Simulation summary

monoclinic Sc6Rh2O (P2_1/c)
functional: r2SCAN meta-GGA
Rh magnetic moment: 0.04 μ_B

cubic Co3Ir (Pm-3m)
functional: r2SCAN meta-GGA
Co magnetic moment: 2.14 μ_B
Ir magnetic moment: 0.84 μ_B

monoclinic NiPt8Au2 (C2/m)
functional: r2SCAN meta-GGA
Ni magnetic moment: 1.24 μ_B

CmPN3 (P21)
functional: r2SCAN meta-GGA
Cm local moment mCm: 5.97 μ_B

monoclinic Ce2PuN2Te2 (C2/m)
functional: r2SCAN meta-GGA
Ce magnetic moment: 0.75 μ_B
Pu magnetic moment: 3.87 μ_B
N magnetic moment: -0.13 μ_B
Te magnetic moment: -0.06 μ_B

trigonal ZrCo8Zn3 (P3m1)
functional: r2SCAN meta-GGA
Zr magnetic moment: -0.38 μ_B

hexagonal Nb2CrFe3 (P6_3/mmc)
functional: r2SCAN meta-GGA
Cr magnetic moment: 1.37 μ_B

monoclinic Tl3Sc2PaTe6 (C2/m)
functional: r2SCAN+rVV10
Sc magnetic moment: 0.16 μ_B
Pa magnetic moment: 1.33 μ_B

monoclinic Tl2NiCo3F12 (C2/m)
functional: r2SCAN+U
Ni magnetic moment: -1.72 μ_B

orthorhombic Eu2PdZn (Pmc2_1)
functional: r2SCAN meta-GGA
Pd magnetic moment: -0.06 μ_B

K3CmF8 (I4/mmm)
functional: r2SCAN meta-GGA
Cm local moment mCm: 5.05 μ_B

monoclinic PaPuCl5 (P2_1/m)
functional: r2SCAN+rVV10
Pa magnetic moment: 1.51 μ_B
Pu magnetic moment: 5.14 μ_B

monoclinic Cs2SrCrI6 (C2/m)
functional: r2SCAN+U+rVV10
Cr magnetic moment: 3.76 μ_B

tetragonal Pu3O4Te (P4/mmm)
functional: r2SCAN meta-GGA
O magnetic moment: -0.05 μ_B
Te magnetic moment: -0.10 μ_B

rhombohedral Sr2PdPuO6 (R-3)
functional: r2SCAN+U
Pd magnetic moment: 0.10 μ_B
Pu magnetic moment: 3.43 μ_B

monoclinic Ce2PuN2Se2 (C2/m)
functional: r2SCAN meta-GGA
Ce magnetic moment: 0.80 μ_B
Pu magnetic moment: 3.74 μ_B
N magnetic moment: -0.14 μ_B
Se magnetic moment: -0.05 μ_B

hexagonal ZrCu3Al2 (P6/mmm)
functional: r2SCAN meta-GGA
Zr magnetic moment: 0.26 μ_B

monoclinic CuFeS4 (P2/m)
functional: r2SCAN meta-GGA
Cu magnetic moment: 0.05 μ_B
Fe magnetic moment: 0.19 μ_B

monoclinic Sr2ScMoO6 (P2_1/c)
functional: r2SCAN+U
Mo magnetic moment: 0.53 μ_B

hexagonal Mg2Ni3Ir (P6_3/mmc)
functional: r2SCAN meta-GGA
Ni magnetic moment: 0.44 μ_B
Ir magnetic moment: 0.26 μ_B

triclinic C12H20N2NiO12 (P-1)
functional: r2SCAN+U+rVV10
Ni magnetic moment: 1.74 μ_B

orthorhombic ScHf5Co6 (Cmmm)
functional: r2SCAN meta-GGA
Sc magnetic moment: -0.23 μ_B

rhombohedral ZrTi2Co9 (R-3m)
functional: r2SCAN meta-GGA
Zr magnetic moment: -0.40 μ_B
Ti magnetic moment: -0.85 μ_B

cubic Sr4NiRh3O12 (Im-3m)
functional: r2SCAN+U
Ni magnetic moment: 1.70 μ_B
Rh magnetic moment: 1.02 μ_B